## SiWO4 [Cmmm, No. 65]
GGA-PBEsol results
average volume per atom: 9.4 A^3/atom